DFT results

With LAK on r2SCAN geometries, we obtain for a Ga atom (bonded to 4 O; to 5 O without the defect; 3.73 Å from the defect) at interstitial H (charge +1; as a hydroxyl; nearest metals Ga at 2.5 Å, In at 2.8 Å, In at 2.9 Å, In at 3.0 Å and In at 3.0 Å) in InGaZnO4 (amorphous, low density, 4.75 g/cm³) (remark: such values missed their lab check; a learned potential made the glass; includes a lasting rearrangement of the glass) a quadrupole coupling C_Q of ⁷¹Ga of -14.2 MHz.